Mn5FePt2Ni8 (No. 2); hybrid DFT (HSE06) (remark: doubtful: it includes the strain energy of another functional's geometry); Fe3PtNi4–Mn3PtNi4 mixing energy (C2/m endmembers as reference) 41.41 meV per atom